HSE06 on r2SCAN geometries gives a Zn atom (neighbours O at 1.93, 1.98, 2.04 and 2.09 Å; nearest metal Ga at 2.81 Å; 4.63 Å from the defect) at an O vacancy (charge +1; the missing O was bonded to 2 Ga and 1 Zn; nearest metals Ga at 1.9 Å, Zn at 2.3 Å, Ga at 2.4 Å, Ga at 2.9 Å and Ga at 3.3 Å) in a-GaZnO (Ga:Zn = 2:1) (remark: a learned potential made the glass; this form is never the stable one in HSE06) a net s spin on the atom (in its PAW sphere) of 0.002 electrons, a net p spin on the atom (in its PAW sphere) of 0.000 electrons and a net d spin on the atom (in its PAW sphere) of 0.002 electrons.
HSE06 on r2SCAN geometries predicts that an H atom (neighbours Zn at 1.62 Å (which has 4 O), Zn at 1.69 Å (3 O); nearest O at 2.20 and 2.65 Å) at interstitial H (charge 0; as H on metal; nearest metals Zn at 1.6 Å, Zn at 1.7 Å, Ga at 2.6 Å, Zn at 2.7 Å and Zn at 2.9 Å) in a-GaZnO (Ga:Zn = 1:2) (remark: a learned potential made the glass; the structure isn't a minimum in HSE06; this form is never the stable one in HSE06) has a net s spin on the atom (in its PAW sphere) of 0.111 electrons.
r2SCAN meta-GGA predicts that an H atom (neighbours Zn at 2.16 Å (which has 5 O); nearest O at 2.24 and 2.46 Å) with the most spin in its sphere at interstitial H (charge 0; as H on metal; nearest metals Zn at 2.2 Å, In at 2.5 Å, In at 2.6 Å, In at 2.9 Å and Zn at 3.0 Å) in a-InZnO (In:Zn = 1:2) (remark: a learned potential made the glass; the structure isn't a minimum in HSE06; this form is never the stable one in HSE06) has a net s spin on the atom (in its PAW sphere) of 0.309 electrons.
r2SCAN meta-GGA gives an In atom (neighbours O at 2.14, 2.19, 2.20, 2.22, 2.31 and 2.34 Å; nearest metal In at 3.30 Å; 4.3 Å from the defect) at an O vacancy (charge +1; the missing O was bonded to 3 In and 1 Zn; nearest metals In at 1.9 Å, Zn at 2.2 Å, In at 2.3 Å, In at 2.4 Å and Ga at 3.3 Å) in amorphous In-Ga-Zn oxide (In:Ga:Zn = 2:1:1) (remark: a learned potential made the glass; this form is never the stable one in HSE06) a net s spin on the atom (in its PAW sphere) of 0.003 electrons, a net p spin on the atom (in its PAW sphere) of 0.003 electrons and a net d spin on the atom (in its PAW sphere) of 0.001 electrons.
HSE06 on r2SCAN geometries gives an In atom (neighbours O at 2.07, 2.08, 2.12, 2.17 and 2.22 Å; nearest metal Ga at 2.84 Å; 5.06 Å from the defect) at an O vacancy (charge +1; the missing O was bonded to 1 In and 2 Ga; nearest metals In at 1.7 Å, Ga at 1.8 Å, Ga at 2.3 Å, Ga at 3.2 Å and Ga at 3.6 Å) in low-density a-InGaZnO4 model with ρ = 4.75 g·cm⁻³ (remark: a learned potential made the glass; this form is never the stable one in HSE06) a net s spin on the atom (in its PAW sphere) of 0.010 electrons, a net p spin on the atom (in its PAW sphere) of 0.006 electrons and a net d spin on the atom (in its PAW sphere) of 0.001 electrons.
HSE06 on r2SCAN geometries predicts that an O atom (neighbours Ga at 1.87 Å (which has 3 O), Zn at 1.90 Å (3 O), In at 2.11 Å (5 O); 2.89 Å from the defect) at an O vacancy (charge +1; the missing O was bonded to 2 In, 1 Ga and 1 Zn; nearest metals Ga at 1.9 Å, In at 2.1 Å, Zn at 2.5 Å, In at 2.7 Å and Ga at 3.0 Å) in amorphous In-Ga-Zn-O (In:Ga:Zn = 1:1:2) (remark: a learned potential made the glass; this form is never the stable one in HSE06) has a net s spin on the atom (in its PAW sphere) of 0.006 electrons and a net p spin on the atom (in its PAW sphere) of 0.037 electrons.
LAK on r2SCAN geometries predicts that an In atom (neighbours O at 2.09, 2.13, 2.13, 2.14 and 2.18 Å; nearest metal Zn at 3.02 Å; 2.79 Å from the defect) at interstitial H (charge 0; as H on metal; nearest metals Zn at 1.7 Å, In at 2.0 Å, Zn at 2.7 Å, In at 2.8 Å and Zn at 3.2 Å) in amorphous In-Ga-Zn-O (In:Ga:Zn = 1:1:4) (remark: a learned potential made the glass; the structure isn't a minimum in HSE06; this form is never the stable one in HSE06) has a net s spin on the atom (in its PAW sphere) of -0.002 electrons, a net p spin on the atom (in its PAW sphere) of -0.002 electrons and a net d spin on the atom (in its PAW sphere) of 0.000 electrons.
HSE06 on r2SCAN geometries gives an O atom (neighbours Zn at 1.91 Å (which has 3 O), Zn at 1.98 Å (4 O), Zn at 1.99 Å (4 O), Zn at 2.05 Å (4 O); 2.8 Å from the defect) at an O vacancy (charge +1; the missing O was bonded to 1 Ga and 2 Zn; nearest metals Ga at 1.7 Å, Zn at 1.9 Å, Zn at 2.0 Å, Ga at 3.1 Å and Zn at 3.2 Å) in a-GaZnO (Ga:Zn = 1:5) (remark: a learned potential made the glass; this form is never the stable one in HSE06) a net s spin on the atom (in its PAW sphere) of 0.004 electrons and a net p spin on the atom (in its PAW sphere) of 0.053 electrons.
LAK on r2SCAN geometries gives a Ga atom (neighbours O at 1.87, 1.88, 1.88 and 1.88 Å; H at 1.92 Å; nearest metal Zn at 3.02 Å; 1.92 Å from the defect) at interstitial H (charge 0; as H on metal; nearest metals Zn at 1.7 Å, Ga at 1.9 Å, In at 2.9 Å, Ga at 3.1 Å and In at 3.1 Å) in amorphous In-Ga-Zn oxide (In:Ga:Zn = 2:2:1) (remark: a learned potential made the glass; the structure isn't a minimum in HSE06; this form is never the stable one in HSE06) a net s spin on the atom (in its PAW sphere) of -0.005 electrons, a net p spin on the atom (in its PAW sphere) of -0.003 electrons and a net d spin on the atom (in its PAW sphere) of 0.010 electrons.
LAK on r2SCAN geometries predicts that a Ga atom (neighbours O at 1.81, 1.81, 1.85 and 1.86 Å; nearest metal Zn at 2.86 Å; 4.75 Å from the defect) at an O vacancy (charge +1; the missing O was bonded to 1 Ga and 2 Zn; nearest metals Ga at 1.8 Å, Zn at 2.1 Å, Zn at 2.2 Å, Ga at 2.9 Å and Ga at 3.3 Å) in a-GaZnO (Ga:Zn = 1:1) (remark: a learned potential made the glass; this form is never the stable one in HSE06) has a net s spin on the atom (in its PAW sphere) of 0.005 electrons, a net p spin on the atom (in its PAW sphere) of 0.008 electrons and a net d spin on the atom (in its PAW sphere) of 0.002 electrons.
r2SCAN meta-GGA predicts that an O atom (neighbours Ga at 1.87 Å (which has 4 O), Ga at 1.89 Å (4 O), Zn at 1.94 Å (4 O); 2.47 Å from the defect) at an O vacancy (charge +1; the missing O was bonded to 1 In, 1 Ga and 1 Zn; nearest metals Ga at 1.7 Å, Zn at 1.9 Å, In at 2.1 Å, Zn at 3.3 Å and In at 3.4 Å) in amorphous In-Ga-Zn-O (In:Ga:Zn = 2:1:2) (remark: a learned potential made the glass; this form is never the stable one in HSE06) has a net s spin on the atom (in its PAW sphere) of 0.007 electrons and a net p spin on the atom (in its PAW sphere) of 0.044 electrons.
HSE06 on r2SCAN geometries predicts that an O atom (neighbours Zn at 1.92 Å (which has 4 O), Ga at 2.12 Å (4 O), In at 2.15 Å (6 O), In at 2.25 Å (6 O); 2.8 Å from the defect) at an O vacancy (charge +1; the missing O was bonded to 1 In and 2 Ga; nearest metals Ga at 1.9 Å, In at 2.6 Å, Ga at 2.8 Å, In at 3.2 Å and Ga at 3.5 Å) in amorphous In-Ga-Zn-O (In:Ga:Zn = 2:3:1) (remark: a learned potential made the glass; it may ionize in a larger cell; this form is never the stable one in HSE06) has a net s spin on the atom (in its PAW sphere) of 0.010 electrons and a net p spin on the atom (in its PAW sphere) of 0.022 electrons.
HSE06 on r2SCAN geometries predicts that a Zn atom (neighbours O at 2.06, 2.07, 2.07, 2.11 and 2.23 Å; nearest metal Zn at 2.81 Å; 4.23 Å from the defect) at an O vacancy (charge +1; the missing O was bonded to 3 In; nearest metals In at 2.0 Å, In at 2.0 Å, In at 2.2 Å, Zn at 3.2 Å and Zn at 3.2 Å) in amorphous In-Zn oxide (In:Zn = 1:5) (remark: a learned potential made the glass; it may ionize in a larger cell; this form is never the stable one in HSE06) has a net s spin on the atom (in its PAW sphere) of 0.002 electrons, a net p spin on the atom (in its PAW sphere) of 0.002 electrons and a net d spin on the atom (in its PAW sphere) of 0.001 electrons.
LAK on r2SCAN geometries predicts that a Ga atom (neighbours O at 1.85, 1.86 and 1.87 Å; H at 1.93 Å; nearest metal Ga at 2.71 Å; 1.65 Å from the defect) at an O vacancy holding one H (charge 0; as H on metal; the missing O was bonded to 3 Ga; nearest metals Ga at 1.6 Å, Ga at 1.8 Å, Ga at 2.0 Å, Ga at 3.2 Å and Ga at 3.4 Å) in amorphous Ga2O3 (remark: a learned potential made the glass; this form is never the stable one in HSE06) has a net s spin on the atom (in its PAW sphere) of 0.062 electrons, a net p spin on the atom (in its PAW sphere) of 0.063 electrons and a net d spin on the atom (in its PAW sphere) of 0.009 electrons.
r2SCAN meta-GGA predicts that a Ga atom (neighbours O at 1.90, 1.93, 1.97, 2.00 and 2.13 Å; H at 1.78 Å; nearest metal Ga at 2.75 Å; 1.78 Å from the defect) at interstitial H (charge 0; as H on metal; nearest metals Ga at 1.8 Å, Ga at 2.5 Å, Zn at 2.7 Å, Zn at 3.1 Å and Zn at 3.3 Å) in amorphous In-Ga-Zn oxide (In:Ga:Zn = 1:3:6) (remark: a learned potential made the glass; this form is never the stable one in HSE06) has a net s spin on the atom (in its PAW sphere) of -0.015 electrons, a net p spin on the atom (in its PAW sphere) of -0.001 electrons and a net d spin on the atom (in its PAW sphere) of 0.033 electrons.
HSE06 on r2SCAN geometries gives an O atom (neighbours Zn at 1.95 Å (which has 4 O), Zn at 1.97 Å (5 O), In at 2.11 Å (5 O), Zn at 2.13 Å (4 O); 2.52 Å from the defect) at interstitial H (charge 0; as unbonded H; nearest metals Zn at 2.3 Å, Ga at 2.5 Å, Zn at 2.7 Å, Ga at 2.7 Å and In at 2.7 Å) in amorphous In-Ga-Zn-O (In:Ga:Zn = 1:2:1) (remark: a learned potential made the glass; this form is never the stable one in HSE06) a net s spin on the atom (in its PAW sphere) of 0.002 electrons and a net p spin on the atom (in its PAW sphere) of 0.039 electrons.
r2SCAN meta-GGA predicts that an H atom (neighbours Ga at 1.61 Å (which has 4 O), Ga at 1.75 Å (4 O); nearest O at 2.38 and 2.44 Å) at an O vacancy holding one H (charge 0; as H on metal; the missing O was bonded to 3 Ga; nearest metals Ga at 1.6 Å, Ga at 1.9 Å, Ga at 2.3 Å, Ga at 3.4 Å and Ga at 3.6 Å) in a-InGaO (In:Ga = 1:5) (remark: a learned potential made the glass; this form is never the stable one in HSE06) has a net s spin on the atom (in its PAW sphere) of 0.003 electrons.
r2SCAN meta-GGA predicts that an O atom (neighbours In at 2.11 Å (which has 6 O), In at 2.13 Å (4 O), In at 2.26 Å (5 O); 2.68 Å from the defect) at an O vacancy (charge +1; the missing O was bonded to 3 In; nearest metals In at 2.1 Å, In at 2.1 Å, In at 2.1 Å, Ga at 3.5 Å and In at 3.8 Å) in amorphous In-Ga-Zn-O (In:Ga:Zn = 3:1:1) (remark: a learned potential made the glass; this form is never the stable one in HSE06) has a net s spin on the atom (in its PAW sphere) of 0.008 electrons and a net p spin on the atom (in its PAW sphere) of 0.072 electrons.
LAK on r2SCAN geometries predicts that an In atom (neighbours O at 2.07, 2.09, 2.09, 2.30 and 2.37 Å; nearest metal Zn at 2.87 Å; 4.83 Å from the defect) at an O vacancy (charge +1; the missing O was bonded to 3 In and 1 Zn; nearest metals Zn at 1.7 Å, In at 2.1 Å, In at 2.4 Å, In at 2.7 Å and In at 3.4 Å) in amorphous In-Ga-Zn oxide (In:Ga:Zn = 3:1:2) (remark: a learned potential made the glass; it may ionize in a larger cell; this form is never the stable one in HSE06) has a net s spin on the atom (in its PAW sphere) of 0.004 electrons, a net p spin on the atom (in its PAW sphere) of 0.000 electrons and a net d spin on the atom (in its PAW sphere) of 0.000 electrons.
HSE06 on r2SCAN geometries predicts that an O atom (neighbours Ga at 1.87 Å (which has 4 O), Ga at 1.95 Å (5 O), In at 2.25 Å (5 O); H at 2.21 Å; 2.21 Å from the defect) at interstitial H (charge 0; as H on metal; nearest metals Zn at 1.9 Å, In at 2.2 Å, Ga at 2.2 Å, Ga at 3.1 Å and Ga at 3.3 Å) in amorphous In-Ga-Zn-O (In:Ga:Zn = 1:3:2) (remark: a learned potential made the glass; the structure isn't a minimum in HSE06; this form is never the stable one in HSE06) has a net s spin on the atom (in its PAW sphere) of 0.006 electrons and a net p spin on the atom (in its PAW sphere) of 0.112 electrons.
LAK on r2SCAN geometries predicts that an In atom (neighbours O at 2.07, 2.09, 2.10 and 2.14 Å; H at 1.93 Å; nearest metal Ga at 3.22 Å; 1.93 Å from the defect) at an O vacancy holding one H (charge 0; as H on metal; the missing O was bonded to 2 In and 1 Ga; nearest metals In at 1.8 Å, Ga at 1.9 Å, In at 2.4 Å, Ga at 3.2 Å and Ga at 3.3 Å) in a-InGaO (In:Ga = 1:2) (remark: a learned potential made the glass; it may ionize in a larger cell; this form is never the stable one in HSE06) has a net s spin on the atom (in its PAW sphere) of 0.034 electrons, a net p spin on the atom (in its PAW sphere) of 0.030 electrons and a net d spin on the atom (in its PAW sphere) of 0.009 electrons.
HSE06 on r2SCAN geometries predicts that an In atom (neighbours O at 2.07, 2.16, 2.19, 2.21 and 2.24 Å; nearest metal Zn at 2.93 Å; 2.05 Å from the defect) at an O vacancy (charge +1; the missing O was bonded to 1 In and 3 Zn; nearest metals Zn at 1.6 Å, In at 2.1 Å, Zn at 2.1 Å, Zn at 2.5 Å and Zn at 3.1 Å) in a-InZnO (In:Zn = 1:3) (remark: a learned potential made the glass; it may ionize in a larger cell; this form is never the stable one in HSE06) has a net s spin on the atom (in its PAW sphere) of 0.011 electrons, a net p spin on the atom (in its PAW sphere) of 0.003 electrons and a net d spin on the atom (in its PAW sphere) of 0.002 electrons.
HSE06 on r2SCAN geometries gives an In atom (neighbours O at 2.07, 2.08, 2.11, 2.27 and 2.35 Å; nearest metal In at 2.94 Å; 2.29 Å from the defect) at an O vacancy (charge +1; the missing O was bonded to 4 In; nearest metals In at 2.0 Å, In at 2.3 Å, In at 2.4 Å, In at 2.8 Å and Zn at 3.7 Å) in a-InZnO (In:Zn = 2:1) (remark: a learned potential made the glass; the structure isn't a minimum in HSE06; it may ionize in a larger cell; this form is never the stable one in HSE06) a net s spin on the atom (in its PAW sphere) of 0.002 electrons, a net p spin on the atom (in its PAW sphere) of 0.003 electrons and a net d spin on the atom (in its PAW sphere) of 0.003 electrons.